At the BSE on r2SCAN level, Na2In2GeS6 (Cc) shows a X-ray linear dichroism (XLD) at the sulfur K edge of 0.38 Mb and a Bethe-Salpeter exciton binding energy E_b of the first S 1s absorption peak of 0.7 eV.

At the r2SCAN+U level, Ca₄MnO₅ (C2/m) shows a lowest optical phonon frequency of 111 1/cm.

At the r²SCAN level, Gd₂HgO₄ (P3̄m1) shows an elastic shear modulus of 18 GPa and a Young's modulus E of 52 GPa.

According to r²SCAN, the (021) La₂Pt₄Al₃ surface (Cmce) has a work function of 3.14 eV.